First-principles data

1. Si on Hf's site near the interface of monoclinic HfO2(001) on amorphous SiO2, 3.9 Å into the monoclinic HfO2 from interface 1, at a site bonded to 7 O: r2SCAN (remark: one site in one model; a metastable level in HSE06; includes a wider rearrangement of the stack; involves a charge at which the stack's own anions bond to each other; the same calculation in HSE06 missed its lab check) (+2/+1) charge transition level above the VBM of monoclinic HfO₂ 0.77 eV